DFT results

2H-phase WSe2 (P63/mmc) with 3.12% Re-for-W substitution (dopant concentration 5.0×10²⁰ cm⁻³), layered bulk, q = 0 dopants in a periodic supercell, cell fixed at the host r2SCAN+rVV10 lattice, dopant site mm2, spin-orbit coupling not included / TASK on r²SCAN+rVV10 geometries (remark: not checked against measurements; another form is close in energy, and other methods may prefer it; one dopant per cell can't show mixed charge states) / number of mobile carriers per dopant in the bands of the host 0.00
rutile GeO2 (P42/mnm) with Nb at 6.25% of the Ge positions and a dopant density of 2.2 × 10²¹ /cm³, periodic neutral impurities, r2SCAN lattice of the undoped host, spin-orbit coupling neglected / LAK on r²SCAN geometries (remark: not checked against measurements; one dopant per cell can't show mixed charge states) / number of mobile carriers per dopant in the bands of the host 0.00
4H-SiC (P63mc) doped with lead to 1.3×10²¹ cm⁻³ (2.78% of the silicon sites), charge-neutral periodic doping, hexagonal site bonded to 4 carbon atoms, cell fixed to the undoped r2SCAN lattice, dopant site symmetry 3m, no spin-orbit interaction / DFT-r2SCAN (remark: not checked against measurements; another form is close in energy, and other methods may prefer it) / number of mobile carriers per dopant in the bands of the host 0.00
α-phase Ga2O3 (space group R-3c) with 6.25% of the Ga atoms replaced by Al (2.6×10²¹ cm⁻³), periodic neutral impurities, r2SCAN lattice of the undoped host, spin-orbit coupling neglected / HSE06 on r²SCAN geometries (remark: not checked against measurements) / number of mobile carriers per dopant in the bands of the host 0.00 / calculated bandgap of the undoped material 4.616 eV / calculated gap between occupied and unoccupied bands of the doped supercell at the sampled k-points 4.673 eV
rutile GeO2 (P42/mnm) with Zr at 6.25% of the Ge positions and a dopant density of 2.2 × 10²¹ /cm³, periodic neutral impurities, r2SCAN lattice of the undoped host, spin-orbit coupling neglected / TASK on r²SCAN geometries (remark: not checked against measurements) / number of mobile carriers per dopant in the bands of the host 0.00
diamond (Fd-3m) with N_C defects at a concentration of 5.5×10²¹ cm⁻³ (site fraction 3.12%), periodic doping, neutral charge state, lattice vectors held at pristine r2SCAN values, 3m symmetry at the dopant, SOC off / DFT-r2SCAN (remark: not checked against measurements; one dopant per cell can't show mixed charge states) / number of mobile carriers per dopant in the bands of the host 0.00
In2O3 (Ia-3) with Bi on 1.56% of the In sites (4.8×10²⁰ cm⁻³), periodic array of neutral dopants, site beside 6 O, at the undoped r2SCAN lattice, site symmetry -3, no spin-orbit coupling / LAK on r²SCAN geometries (remark: not checked against measurements; another form is close in energy, and other methods may prefer it; one dopant per cell can't show mixed charge states) / number of mobile carriers per dopant in the bands of the host 0.00